Q: What does r²SCAN on HSE06 geometries give for a B-vacancy complex in diamond cubic Si (charge 0, spin 1/2, about Cs symmetry, nucleus: Si with 3 Si at 2.34 Å, with the most spin) (remark: the isotropic part lacks core polarization)?
A: The ²⁹Si isotropic hf coupling (A_xx + A_yy + A_zz)/3 is -313 MHz and the ²⁹Si anisotropic HFCC A_aniso (A∥ = A_iso + 2A_aniso) is -55.2 MHz.

Q: What does PBEsol on HSE06 geometries give for Mg on Si's site next to interstitial F in α-quartz SiO2 (space group P3221) (charge -2, spin 1/2, about C1 symmetry, nucleus: Si with 4 O at 1.59 to 1.62 Å, 3.25 Å from the atom with the most spin) (remark: the isotropic part lacks core polarization)?
A: The ²⁹Si isotropic hf coupling (A_xx + A_yy + A_zz)/3 is 4.01 MHz and the ²⁹Si anisotropic HFCC A_aniso (A∥ = A_iso + 2A_aniso) is -0.37 MHz.

Q: What does r²SCAN on HSE06 geometries give for a pair made of a B-on-C substitution and the O interstitial in 4H-SiC (4H polytype, charge 0, spin 1/2, on the hexagonal site of C, about Cs symmetry, nucleus: Si with 1 O at 1.85 Å, 3 C at 1.86 to 1.91 Å and 1 B at 2.09 Å, 2.09 Å from the atom with the most spin) (remark: this charge is never the stable one; the isotropic part lacks core polarization)?
A: The ²⁹Si isotropic hf coupling (A_xx + A_yy + A_zz)/3 is -61.8 MHz and the ²⁹Si anisotropic HFCC A_aniso (A∥ = A_iso + 2A_aniso) is -17.9 MHz.

Task: estimate the HSE06 result for a pair made of a C-on-N substitution and a C-on-Si substitution in β-Si3N4 (charge +2, spin 1/2, on the N site with 3 Si at a mean 1.73 Å, about Cs symmetry, nucleus: Si with 3 N at 1.73 to 1.77 Å and 1 C at 1.95 Å, 1.95 Å from the atom with the most spin) (remark: the isotropic part lacks core polarization).
Answer: ²⁹Si isotropic hf coupling (A_xx + A_yy + A_zz)/3 48.2 MHz and ²⁹Si anisotropic HFCC A_aniso (A∥ = A_iso + 2A_aniso) 2.42 MHz

Task: estimate the PBEsol on HSE06 geometries result for a Si-on-N substitution in w-AlN (charge +2, spin 3/2, about C3v symmetry, nucleus: Si with 4 Al at 2.39 to 2.42 Å, part of the defect and with the most spin) (remark: the isotropic part lacks core polarization).
Answer: ²⁹Si isotropic hf coupling (A_xx + A_yy + A_zz)/3 -59.1 MHz and ²⁹Si anisotropic HFCC A_aniso (A∥ = A_iso + 2A_aniso) 0.87 MHz

Q: What does PBEsol on HSE06 geometries give for a pair made of a P-on-Si substitution and the H interstitial in sinoite (Si2N2O) (charge -1, spin 1/2, about C1 symmetry, nucleus: Si with 3 N at 1.64 to 1.75 Å and 1 O at 1.65 Å, 4.1 Å from the atom with the most spin) (remark: this charge is never the stable one; the isotropic part lacks core polarization)?
A: The ²⁹Si isotropic hf coupling (A_xx + A_yy + A_zz)/3 is -9.51 MHz and the ²⁹Si anisotropic HFCC A_aniso (A∥ = A_iso + 2A_aniso) is -1.25 MHz.

Q: What does PBEsol on HSE06 geometries give for the B interstitial in zinc-blende SiGe (an ordered alloy, charge 0, spin 1/2, about Cs symmetry, nucleus: Si with 1 B at 1.96 Å and 3 Ge at 2.38 to 2.47 Å, 2.92 Å from the atom with the most spin) (remark: this charge is never the stable one; the isotropic part lacks core polarization)?
A: The ²⁹Si isotropic hf coupling (A_xx + A_yy + A_zz)/3 is -58.7 MHz and the ²⁹Si anisotropic HFCC A_aniso (A∥ = A_iso + 2A_aniso) is -0.18 MHz.